Calculated properties

HSE06 on r2SCAN geometries run on non-crystalline In–Ga–Zn oxide with [In]:[Ga]:[Zn] = 1:3:6, O atom (bonded to 1 In, 1 Ga and 1 Zn at 1.82 to 2.17 Å), defect-free, quenched sample 1 (remark: such values missed their lab check; a learned potential made the glass) finished: ¹⁷O quadrupolar coupling constant C_Q = 5.10 MHz